Within PBEsol, the point defect In_Pb (site 1 of 2) in LiScPb2O6 (space group R3) (7.14% In doping) is found to have a net spin magnetisation per cell of 1 μ_B and a maximum local spin moment of 0.104 μ_B.

Within HISS, the (11-20) surface plane of Pd2CuIn (space group P3m1) (thickness t = 4.4 Å) (remark: doubtful: it includes the strain energy of another functional's geometry) is found to have a surface energy per unit area of 1.02 J m⁻².

A free-standing 2D crystal of SnZnSe2 (space group P6_3mc) (3-layer) was studied in HISS, where its theoretical E_g^dir equals 0.710 eV.

A (110)-oriented slab of HfPtNiIn (t ≈ 9 Å, outermost In atoms replaced with Cd) was studied in PBEsol, where its mean distance to the closest neighbouring atom equals 2.637 Å, its thickness between the outermost atoms equals 7.156 Å and its minimum distance d_min from a substitution site to any atom in the rest of the slab equals 2.805 Å.

Mn2FePtPd8 (space group Cm) was studied in HSE06, where its theoretical energy gap equals 0.00 eV.

Within HSE06, the (100) surface plane of Ca2HfO4 (space group Pbam) (thickness t = 5.7 Å) is found to have an EA of 2.92 eV.

A neutral Al vacancy (site 1 of 3) in TiAl5 (space group Cmmm) (36-atom cell, Al-rich) was studied in TM (remark: doubtful: it includes the strain energy of another functional's geometry), where its defect formation enthalpy ΔH_f equals 1.53 eV.

Within r2SCAN, the (001) surface plane of Hf2TaGe6 (space group C222) (thickness t = 6.9 Å) is found to have a workfunction of 4.02 eV.

Within r²SCAN+rVV10, MnAsSeS3 (space group P-1) is found to have a formation enthalpy of -0.44 eV/atom.

The point defect Sr_La in Ba2LaTaO6 (space group C2/m) (substituted fraction x = 1/4) was studied in r2SCAN, where its unit-cell parameter a equals 10.52 Å, its lattice parameter b equals 6.093 Å, its lattice parameter c equals 6.176 Å, its average of the 6 shortest interatomic distances from the doping site equals 2.438 Å and its atomic volume change ΔΩ/Ω_0 equals 0.240 %.

Within PBEsol, Hf2AlB6 (space group P6/mmm) is found to have a formation enthalpy of -0.68 eV/atom.

Within r²SCAN+D3(BJ), the (100) surface plane of Mg2Ga2Al3 (space group C2/m) (thickness t = 4.7 Å) is found to have a density of states N(E) averaged over approximately E_F ± 0.2 eV of 0.377 states/eV per atom.

As measured, undoped Li2In2SiS6 (Cc) has a band gap of 3.61 eV. The neutral point defect V_In (site 2 of 2) in Li2In2SiS6 (space group Cc) (44-atom host supercell) was studied in DD-RSH-CAM, where its theoretical largest E_g near the Fermi energy equals 1.866 eV, its theoretical occupied-unoccupied gap equals 1.752 eV, its net spin magnetisation per cell equals 1 μ_B and its maximum local spin moment equals 0.537 μ_B.

Within PBEsol, the (100) surface of RbO4Br (space group Pnma) (14.1 Å film) is found to have a theoretical energy gap of 3.24 eV.

Within r2SCAN, La4PdPSe2 (space group P2/m) is found to have a formation enthalpy of -1.77 eV/atom.

Within SevenNet-l3i5 (machine-learned potential), the (110) surface of TaNbMoCr (space group F-43m) (8.9 Å film) is found to have a surface energy per unit area of 2.12 J m⁻².

The point defect Ni_Al (next to 9 Al and 5 Ru) in Ru2Al3 (space group I4/mmm) (substituted fraction x = 1/27) was studied in vdW-DF-cx, where its density of states N(E) averaged over approximately E_F ± 0.4 eV equals 0.470 states/eV per atom.

Within PBEsol, the (100) surface of In3Al2P2As3 (space group Imm2) (8.2 Å film) is found to have an EA of 4.10 eV.

Within r²SCAN+D3(BJ), the neutral point defect H_i in Mg2Ga2S5 (space group P-3m1) (36-atom host supercell) is found to have a displacement d_max of the most displaced host atom of 0.351 Å.

Within r²SCAN+D3(BJ), SbTeBr (space group P3m1) is found to have an arithmetic mean of the Voigt and Reuss shear moduli of 13.76 GPa, a VRH Young's modulus of 34.47 GPa, an elastic modulus C11 of 58.31 GPa, an elastic modulus C12 of 15.79 GPa, an elastic modulus C13 of 11.98 GPa and an elastic modulus C33 of 27.72 GPa.

The (100) surface plane of alpha-TiAu (thickness t = 6.6 Å) was studied in PBEsol, where its density of states N(E) averaged over approximately E_F ± 0.2 eV equals 1.209 states/eV per atom.

The (001) surface plane of barite-type TlO4Cl (thickness t = 11.2 Å) was studied in r²SCAN+rVV10, where its surface energy per unit area equals 0.21 J m⁻².

The (110) surface plane of D03 V3Al (thickness t = 8.5 Å) was studied in vdW-DF-C09, where its density of states N(E) averaged over approximately E_F ± 0.2 eV equals 1.107 states/eV per atom.

The point defect Bi_Te (site 2 of 7) in Cd2Hg2Zn3Te7 (space group Cm) (substituted fraction x = 1/21) was studied in r2SCAN, where its ΔE_sub equals 1.84 eV.